First-principles data

| Compound | Space group | System | Functional | Remark | Result |
|---|---|---|---|---|---|
| dissociation of an isolated In(O)H molecule into InO and H⁻ upon capture of a free electron | - | - | B2GP-PLYP-D3(BJ)//ωB97X-D3(BJ) | not checked against measurements | 0 K thermochemical limit for the reaction 2.00 eV |
| a-InGaZnO$_{4}$ at a low density of 4.75 g/cm³ | - | In atom (bonded to 4 O; 3.88 Å from the defect) at interstitial H (charge -1; as a hydroxyl; nearest metals Zn at 2.6 Å, In at 2.8 Å, In at 2.8 Å, Zn at 2.9 Å and Zn at 3.1 Å) | r2SCAN meta-GGA | not checked against measurements; a learned potential made the glass; it may ionize in a larger cell; metals trap two of the electrons, and in HSE06 such forms are almost never as stable as charge +1; without the cell's charged background, about 0.2 eV higher per unit of positive charge; with the core hole its sign may differ | initial-state In 1s core-level binding energy shift relative to the In average in the defect-free film 0.19 eV; ΔE$_{B}$(In 1s, initial state) with respect to the same site in the defect-free cell -0.03 eV |
| Ru(0001)-(2×2) with 0.25 ML of O in hcp sites | - | C atom (bonded to 3 H and N; one of 8 alike) of intact adsorbed Hf(NMe2)4, coverage = 0.99/nm2 | RPBE ΔSCF on r²SCAN+rVV10 geometries | its lab check passed, but had no case like this | BE(C 1s) relative to the Fermi edge with single-line experimental calibration 285.00 eV |
| the aqueous equilibrium [BF2(OH)2]⁻ + HF ⇌ [BF3(OH)]⁻ + H2O | - | - | PBE0-D3(BJ)/SMD//B3LYP-D4 with no outer waters | not checked against measurements, and ωB97M-V/SMD's mean absolute error on binding constants is 8.1 log units | base-10 logarithm of the equilibrium constant at 25 °C 8.6 |
| initially bare RuO$_{2}$(110) with 7.7 O per nm² removed and 2 Cl put in place of each | - | in-plane supercell area: 1.18 nm2 | r²SCAN+rVV10 | a rebuilt layer, which a real surface needn't reach; from a provisional projection; its electronic state is in doubt | avg. ICOHP(Ru–O) before modification (intact back bonds, lifted surface Ru bound to 5 added Cl) -4.12 eV; bond-averaged ICOHP after modification between a lifted surface Ru bound to 5 added Cl and the O neighbours to which it is still back-bonded -4.46 eV |
| bixbyite In2O3 | Ia-3 | N on O's site next to Zr on In's site, charge 0, on the In site with 6 O at 2.13 to 2.23 Å, atom: In with 1 N at 2.13 Å and 5 O at 2.16 to 2.26 Å, 2.1 Å from the defect | r²SCAN ΔSCF | such values missed their lab check, which had only other elements | In 3d BE shift referenced to the same crystallographic site in the pristine host -0.29 eV; In 3d XPS chemical shift vs. the mean of all indium sites in the defect-free crystal -0.28 eV; initial-state In 3d binding-energy shift with respect to the corresponding site in the pristine crystal -0.18 eV; final-state term of the In 3d CLS (referenced to the equivalent site in the defect-free bulk) -0.11 eV |
| a single W adatom on Mo(110) with Sn in a quarter of its top layer | - | - | transition-state theory on RPBE with r²SCAN+rVV10's prefactor | not checked against measurements; the added element's arrangement is assumed | hopping rate per path in the easiest direction at 25 °C 3.2e-21 s⁻¹; hopping rate per path in the easiest direction at 100 °C 1.3e-14 s⁻¹; hopping rate per path in the easiest direction at 250 °C 4.2e-07 s⁻¹; hopping rate per path in the easiest direction at 400 °C 0.0063 s⁻¹ |
| HfI$_{4}$(ads) on β-Si$_{3}$N$_{4}$(0001), surface termination 6.0 NH$_{2}$/nm² + 6.0 NH/nm² | - | not dissociated, surface concentration 0.67E14 cm-2 | rev-vdW-DF2//r²SCAN+rVV10 | not checked against measurements | electronic adsorption energy ΔE$_{ads}$, exothermic negative -0.98 eV |